DFT results

[RPBE//r2SCAN+rVV10] hydroxylated β-Ga₂O₃(010) with 5.8 terminal and 5.8 bridging OH/nm², reaction O-H* + ZnCl2 → O-ZnCl* + HCl (first ligand exchange), 1.37 nm² cell (remark: r2SCAN+rVV10 missed its lab check on barriers; a higher saddle may lie on the way; a lower path may exist; the saddle covers only a later part of the step): activation barrier (from the adsorbed state) = 1.55 eV
[rev-vdW-DF2] surface reaction SiCl₂F_ads → SiClF_ads + Cl_ads on tetragonal MoSi₂(110) terminated by both Mo and Si atoms (remark: this method missed its lab check): activation barrier from the adsorbed reactant = 0.07 eV